First-principles data

Cr1 Mo2 N4 Ti1 [P3̄m1, no. 164] was studied in PBEsol+DMFT, where its largest lasting moment of a d shell in the paramagnet equals 1.237 μB, its largest instantaneous moment of a d shell equals 2.216 μB and its mass enhancement of the quasiparticles equals 1.975.
Within TM, N4 Ti1 V1 Zr1 [Cmc2₁, no. 36] (remark: doubtful: it includes the strain energy of another functional's geometry) is found to have a formation energy of -1.4 eV/atom.
Ti7InN2 [Fm-3m] was studied in MACE-MPA-0 (machine-learned potential), where its volume equals 15 Å³/atom.
Within r2SCAN meta-GGA, Ge1 O2 S2 Sr2 [C2/m, no. 12] is found to have a lattice constant a of 11.52 Å, a lattice constant b of 3.757 Å, a lattice constant c of 6.926 Å, a density of 4.412 g/cm³, a mean distance to the nearest neighbour of 2.197 Å and a β of the conventional cell of 120.2 °.
Ca3 O6 S1 [R3̄, no. 148] (cell parameters taken from Ca₃SeO₆) was studied in TASK, where its calculated smallest direct gap equals 4.984 eV.
S6 Sn1 Zr2 [P3̄m1, no. 164] was studied in DFT-LDA, where its calculated band gap equals 0.8 eV.
Within DFT (PBEsol), ordered In₀.₆Al₀.₄P₀.₂Sb₀.₈ [Cm, no. 8] (remark: doubtful: the gap is so narrow that the bands may be inverted) is found to have a hole mass (harmonic mean over directions) of 0.059 m_e.
Within DFT (PBEsol), Ca1 O3 Sb1 [C2/m, no. 12] is found to have a volume of 13 Å³/atom.
C₁₀H₆Al₂F₄N₄ [C2/m, no. 12] was studied in r2SCAN+D3(BJ), where its hole mass (harmonic mean over directions) equals 3.359 m_e.
Within DFT (PBEsol), PbSi3C2Ge2 [Cm] (at 1.5 GPa) is found to have a density of states within about 0.2 eV of the Fermi level of 0.265 states/eV per atom.
Within BEEF-vdW, Hf2 Mo1 Pt1 [P4/mmm, no. 123] is found to have an elastic constant C13 of 113.3 GPa, an elastic constant C33 of 277.9 GPa, an elastic constant C44 of 62.71 GPa, a Poisson's ratio (Hill average) of 0.326, a longitudinal speed of sound in a polycrystal of 4.219 km/s and a transverse speed of sound in a polycrystal of 2.144 km/s.
Within GFN1-xTB (tight binding), B1 Ga5 In1 P7 [R3m, no. 160] is found to have a volume of 21 Å³/atom.
Cu1 Ni2 Ru3 [P4mm, no. 99] (under biaxial strain of -2.25% in the (001) plane) was studied in r2SCAN meta-GGA, where its calculated band gap equals 0.0 eV.
Within r2SCAN meta-GGA, Cd2Ge2PAs3 [C2] is found to have a formation energy of -0.1 eV/atom.
Within r2SCAN meta-GGA, Ag1 Ni1 Sr2 [P6₃/mmc, no. 194] is found to have a volume of 33 Å³/atom.
Within MACE-MPA-0 (machine-learned potential), Cu2 O3 Sr1 [Cmmm, no. 65] is found to have a volume of 14 Å³/atom.
Within M05, ordered Sc₀.₅Ga₀.₅N [P3̄m1, no. 164] is found to have an onset of strong absorption (10 per μm) of 3.525 eV, a reflectance at 589 nm of 22.29 %, a refractive index at 589 nm of 2.789, an extinction coefficient at 589 nm of 0.000, a refractive index at 193 nm of 3.283 and an extinction coefficient at 193 nm of 1.351.
Cs1 Hg1 N3 O6 [R3, no. 146] was studied in r2SCAN meta-GGA (remark: doubtful), where its hole mass (harmonic mean over directions) equals 1.355 m_e.
Cs2LiYI6 [Fm-3m] (+2% uniaxial strain along [110], other dimensions held) was studied in B1WC, where its calculated band gap equals 4.0 eV.
Within PET-OMat-S (machine-learned potential), ordered Cd₀.₂₅Mg₀.₅Zn₀.₂₅Te [Pmm2, no. 25] is found to have a volume of 34 Å³/atom.
Within SCAN+rVV10, ScHfN [P-6m2] (at 10 GPa) is found to have a density of states within about 0.2 eV of the Fermi level of 0.327 states/eV per atom.
Within PET-OMat-S (machine-learned potential), Ba1 Ir1 La2 [R3̄m, no. 166] (under biaxial strain of -1% in the (0001) plane) is found to have a volume of 41 Å³/atom.
Within DFT (PBEsol), Ba3CaTa4Ir4 [I4mm] is found to have a formation energy of -0.3 eV/atom.
Within DFT (PBEsol), Au3 Cu2 [P3̄m1, no. 164] is found to have a formation energy of 0.1 eV/atom.
Cd1 Ga1 Sc1 [P6̄m2, no. 187] was studied in MACE-MPA-0 (machine-learned potential), where its elastic constant C44 equals 45.78 GPa, its Poisson's ratio (Hill average) equals 0.226, its longitudinal speed of sound in a polycrystal equals 4.631 km/s, its transverse speed of sound in a polycrystal equals 2.756 km/s and its elastic Debye temperature equals 334.7 K.
Within HSE06 hybrid DFT, Cd2 Pb1 Rb2 Se4 [C2/m, no. 12] is found to have an onset of strong absorption (10 per μm) of 3.155 eV, a reflectance at 589 nm of 20.44 %, a refractive index at 589 nm of 2.650, an extinction coefficient at 589 nm of 0.000, a refractive index at 193 nm of 1.818 and an extinction coefficient at 193 nm of 1.563.
N5 O2 Ta2 Y3 [I4/mmm, no. 139] was studied in MACE-MPA-0 (machine-learned potential), where its formation energy equals -1.9 eV/atom.
Within DFT (PBEsol), InNbF5 [Imma] is found to have a lattice constant a of 7.950 Å, a lattice constant b of 8.016 Å, a density of 3.876 g/cm³ and a mean distance to the nearest neighbour of 2.054 Å.
N4 U1 W1 [P4/mmm, no. 123] (under biaxial strain of +1.5% in the (001) plane) was studied in HSE12, where its volume equals 11 Å³/atom.
Within HSE12s, Fe1 Ga1 O4 [I4₁md, no. 109] (under biaxial strain of +1.6% in the (001) plane) is found to have a magnetic moment of 0.0 μB/atom.
Within DFT (PBEsol), In1 Mn1 Si1 [Pnma, no. 62] is found to have a shear modulus (Hill average) of 57.60 GPa, a Young's modulus (Hill average) of 147.2 GPa, a Poisson's ratio (Hill average) of 0.278, a longitudinal speed of sound in a polycrystal of 5.013 km/s and a transverse speed of sound in a polycrystal of 2.781 km/s.
Fe1 Li1 O6 Pb2 [I4/m, no. 87] was studied in PBEsol+DMFT, where its largest lasting moment of a d shell in the paramagnet equals 2.306 μB and its largest instantaneous moment of a d shell equals 2.719 μB.